First-principles data

crystal; case; functional; result
intermediate (IM) on the aqueous-phase pathway for Y–O bond breaking by HF in the YF2(H2O)-OY(OH)2(H2O) cluster model of Y2O3; "3 further explicit waters, etchant at 1 mol/L, a path on which the metal first binds the new group; at this point: with the bond whole and a new group other than water on the metal"; B3LYP-D4/C-PCM; d(Y–O) for the bond to the leaving group 2.275 Å
Y(OH)2(H2O)-OY(OH)2(H2O) (Y2O3 cluster model), second transition state of Y-O bond cleavage by H2O2 in aqueous solution, O-O bond of the H2O2 kept; "3 further explicit waters, etchant at 1 mol/L, a path on which the metal first binds the new group; at this point: Y-O breaks"; B3LYP-D4/C-PCM; "d(Y–O) for the bond to the leaving group 3.137 Å; imaginary-mode frequency νi (magnitude) 64 cm⁻¹"